Calculated properties

Q: What does r2SCAN give for tetragonal (P42/nmc) ZrO2 with Al on 3.12% of the cation sites and F on 1.56% of the anion sites (stress-free, one quasi-random Zr31AlO63F cell) (remark: the same calculation in r2SCAN+rVV10 missed its lab check)?
A: The mean static dielectric constant at fixed strain is 52.2, the lowest eigenvalue of the clamped static dielectric tensor is 18.5, the intermediate principal value of the clamped static dielectric tensor is 68.0 and the largest principal low-frequency dielectric constant, clamped (fixed strain) is 69.9.

Q: What does r²SCAN+rVV10 give for t-phase ZrO₂ (P42/nmc) with 3.12% Ba (cation-site basis) and 1.56% compensating O vacancies (O-site basis) (polar-phase (111) in-plane lattice, ε_∥ = -3%, this phase in its lowest-energy epitaxial orientation, single quasirandom Zr₃₁BaO₆₃ supercell) (remark: this method missed its lab check; the tetragonal cell is distorted, and is tetragonal only on average)?
A: The mean static dielectric constant at fixed strain is 38.8, the static ε^S_33 in the film frame, fourfold axis at ~55° to the film normal is 53.5, the lowest eigenvalue of the clamped static dielectric tensor is 18.2, the intermediate principal value of the clamped static dielectric tensor is 31.4 and the largest principal low-frequency dielectric constant, clamped (fixed strain) is 67.0.

Task: estimate the r2SCAN result for carbon-doped HfO₂ in the polar Pca2_1 phase, C on 3.12% of cation sites (cell and ions relaxed to zero stress, single Hf₃₁CO₆₄ SQS cell).
Answer: mean static dielectric constant at fixed strain 20.9, long-axis (a) static dielectric constant, strain-clamped 18.9, static dielectric constant along b at fixed strain 21.8 and static k value along the polar c axis at fixed strain 22.1

Task: estimate the PBEsol result for t-phase Hf₀.₅Zr₀.₅O₂ (P42/nmc) with 6.25% Y (cation-site basis) and 1.56% compensating O vacancies (O-site basis) (polar-phase (001) in-plane lattice, ε_∥ = 0%, this phase in its lowest-energy epitaxial orientation, single quasirandom Hf₁₅Zr₁₅Y₂O₆₃ supercell) (remark: the same calculation in r2SCAN+rVV10 missed its lab check; the tetragonal cell is distorted, and is tetragonal only on average; linear only in small fields).
Answer: mean static dielectric constant at fixed strain 39.7, static ε^S_33 in the film frame, with the fourfold axis in the film plane 42.3, lowest eigenvalue of the clamped static dielectric tensor 22.4, intermediate principal value of the clamped static dielectric tensor 38.4 and largest principal low-frequency dielectric constant, clamped (fixed strain) 58.1